Crystal  Space group  System  Functional  Result
calcium silver fluoride CaAgF₄  #88  (101) slab, film 9.9 angstroms in thickness  DFT-r2SCAN  average nearest-neighbour interatomic distance 2.122 Å; slab thickness between the outermost nuclei 9.527 Å; minimum interatomic distance 1.965 Å
hafnium titanium silicide HfTi₂Si₂  #127  (100) slab, film 10.3 angstroms in thickness  DFT-r2SCAN  average nearest-neighbour interatomic distance 2.540 Å; slab thickness between the outermost nuclei 8.944 Å; minimum interatomic distance 2.385 Å
W5As4  I4/m  (110) surface, 20.3 Å film  DFT-r2SCAN  average nearest-neighbour interatomic distance 2.527 Å; slab thickness between the outermost nuclei 18.47 Å; minimum interatomic distance 2.467 Å
barium lanthanum zinc silicide BaLaZn₂Si₂  #164  (112̄0) slab, film 6.4 angstroms in thickness  DFT-r2SCAN  average nearest-neighbour interatomic distance 2.696 Å; slab thickness between the outermost nuclei 4.833 Å; minimum interatomic distance 2.395 Å
MoRh4  I4/m  (110) surface, 8.5 Å film  DFT-r2SCAN  average nearest-neighbour interatomic distance 2.605 Å; slab thickness between the outermost nuclei 7.417 Å; minimum interatomic distance 2.588 Å
Zr₃NbC₂N₂  #187  (112̄0) slab, film 7.9 angstroms in thickness  DFT-r2SCAN  average nearest-neighbour interatomic distance 2.165 Å; slab thickness between the outermost nuclei 6.398 Å; minimum interatomic distance 2.067 Å
Cd4HgTe5  Cm  (010) surface, 4.6 Å film  DFT-HSE06  average nearest-neighbour interatomic distance 2.757 Å; slab thickness between the outermost nuclei 2.833 Å; minimum interatomic distance 2.751 Å
calcium indium nitride CaInN  -  (100) slab, film thickness ~11 Å, plane indexed on the ordered lattice, Ag replacing the outermost In atoms  DFT-PBEsol  average nearest-neighbour interatomic distance 2.128 Å; vertical distance between the top and bottom atoms 8.699 Å; d_NN between a substituted site and the rest of the film 2.026 Å
intermetallic Mg₈Ag₂In  #44  (010) slab, film 14.2 angstroms in thickness  DFT-r2SCAN  average nearest-neighbour interatomic distance 2.839 Å; slab thickness between the outermost nuclei 12.86 Å; minimum interatomic distance 2.748 Å
yttrium aluminum silicide YAlSi  #109  (110) slab, film 5.7 angstroms in thickness  DFT-r2SCAN  average nearest-neighbour interatomic distance 2.592 Å; slab thickness between the outermost nuclei 4.320 Å; minimum interatomic distance 2.381 Å
intermetallic FePt₃Ga  #15  (010) slab, film 21.7 angstroms in thickness  DFT-r2SCAN  average nearest-neighbour interatomic distance 2.600 Å; slab thickness between the outermost nuclei 20.42 Å; minimum interatomic distance 2.544 Å
UPt  R-3m  (11-20) surface, 5.7 Å film  DFT-PBEsol  average nearest-neighbour interatomic distance 2.715 Å; slab thickness between the outermost nuclei 4.132 Å; minimum interatomic distance 2.672 Å
intermetallic Au₈Sn  #139  (100) slab, film 8.8 angstroms in thickness  DFT-PBEsol  average nearest-neighbour interatomic distance 2.781 Å; slab thickness between the outermost nuclei 7.095 Å; minimum interatomic distance 2.760 Å
intermetallic Sr₃Rh₄Zn₂  -  (001) slab, film thickness ~8 Å, plane indexed on the ordered lattice, Pt replacing the outermost Rh atoms  DFT-PBEsol  average nearest-neighbour interatomic distance 2.698 Å; vertical distance between the top and bottom atoms 6.583 Å; d_NN between a substituted site and the rest of the film 2.526 Å
intermetallic YbAu₃  #59  (001) slab, film 10.4 angstroms in thickness  DFT-PBEsol  average nearest-neighbour interatomic distance 2.872 Å; slab thickness between the outermost nuclei 8.584 Å; minimum interatomic distance 2.808 Å
CoGaGe  F-43m  (110) surface, 9.8 Å film  DFT-r2SCAN  average nearest-neighbour interatomic distance 2.391 Å; slab thickness between the outermost nuclei 7.900 Å; minimum interatomic distance 2.371 Å
yttrium copper arsenide YCu₄As₂  #136  (100) slab, film 11.0 angstroms in thickness  DFT-r2SCAN  average nearest-neighbour interatomic distance 2.501 Å; slab thickness between the outermost nuclei 10.47 Å; minimum interatomic distance 2.389 Å
titanium niobium germanide Ti₄NbGe₃  #140  (101) slab, film 11.3 angstroms in thickness  DFT-r2SCAN  average nearest-neighbour interatomic distance 2.613 Å; slab thickness between the outermost nuclei 10.09 Å; minimum interatomic distance 2.563 Å
Ba₂PN₃  #63  (110) slab, film 5.5 angstroms in thickness  DFT-r2SCAN  average nearest-neighbour interatomic distance 1.975 Å; slab thickness between the outermost nuclei 4.551 Å; minimum interatomic distance 1.590 Å
NbIr5Ga4  P4/mmm  (110) surface, 4.2 Å film  DFT-r2SCAN  average nearest-neighbour interatomic distance 2.599 Å; slab thickness between the outermost nuclei 2.427 Å; minimum interatomic distance 2.583 Å
ScIrGa2  -  (110) film, about 8 Å thick (on the ordered crystal's own axes), with Hf for the outermost Sc  DFT-PBEsol  average nearest-neighbour interatomic distance 2.516 Å; vertical distance between the top and bottom atoms 6.236 Å; d_NN between a substituted site and the rest of the film 2.525 Å
Co₂AsTe₂  #194  nanosheet, 1 layer thick  r2SCAN+D3(BJ)  average nearest-neighbour interatomic distance 2.451 Å; vertical distance between the top and bottom atoms 5.314 Å; unit-cell edge length a 3.589 Å
SnCdSe2  P4/mmm  (110) surface, 8.7 Å film  DFT-PBEsol  average nearest-neighbour interatomic distance 2.806 Å; slab thickness between the outermost nuclei 5.866 Å; minimum interatomic distance 2.737 Å
intermetallic Pd₂CuSn₄  #166  (101̄1) slab, film 7.4 angstroms in thickness  DFT-r2SCAN  average nearest-neighbour interatomic distance 2.658 Å; slab thickness between the outermost nuclei 5.617 Å; minimum interatomic distance 2.591 Å
CaAs2  Pnma  (010) surface, 5.7 Å film  DFT-r2SCAN  average nearest-neighbour interatomic distance 2.570 Å; slab thickness between the outermost nuclei 4.131 Å; minimum interatomic distance 2.359 Å
intermetallic Ta₅Mo₂  -  (0001) slab, thickness ≈ 13 Å, indexed as {111} in the underlying cubic cell, V substituted for the outermost Ta  DFT-PBEsol  average nearest-neighbour interatomic distance 2.634 Å; vertical distance between the top and bottom atoms 11.43 Å; d_NN between a substituted site and the rest of the film 2.468 Å
intermetallic Ta₂W₃  #166  (0001) slab, film 13.9 angstroms in thickness  DFT-r2SCAN  average nearest-neighbour interatomic distance 2.683 Å; slab thickness between the outermost nuclei 12.52 Å; minimum interatomic distance 2.530 Å
lithium calcium silver phosphide Li₂CaAg₂P₂  #166  (101̄1) slab, film 10.9 angstroms in thickness  DFT-r2SCAN  average nearest-neighbour interatomic distance 2.548 Å; slab thickness between the outermost nuclei 10.07 Å; minimum interatomic distance 2.425 Å
intermetallic LaPd₅Ag₂  #139  (100) slab, film 6.2 angstroms in thickness  DFT-r2SCAN  average nearest-neighbour interatomic distance 2.780 Å; slab thickness between the outermost nuclei 4.335 Å; minimum interatomic distance 2.713 Å
intermetallic Mg₂Sc₃Pd₄  -  (0001) slab, film thickness ~9 Å, plane indexed on the ordered lattice, Hf replacing the outermost Sc atoms  DFT-PBEsol  average nearest-neighbour interatomic distance 2.674 Å; vertical distance between the top and bottom atoms 7.079 Å; d_NN between a substituted site and the rest of the film 2.574 Å
strontium copper bismuth sulfide SrCuBiS₃  #11  (010) slab, film 5.9 angstroms in thickness  DFT-r2SCAN  average nearest-neighbour interatomic distance 2.495 Å; slab thickness between the outermost nuclei 4.540 Å; minimum interatomic distance 2.262 Å
tantalum titanium carbide Ta₃TiC₄  -  (112̄0) slab, thickness ≈ 8 Å, indexed as {110} in the underlying cubic cell, W substituted for the outermost Ta  DFT-PBEsol  average nearest-neighbour interatomic distance 2.110 Å; vertical distance between the top and bottom atoms 6.361 Å; d_NN between a substituted site and the rest of the film 2.036 Å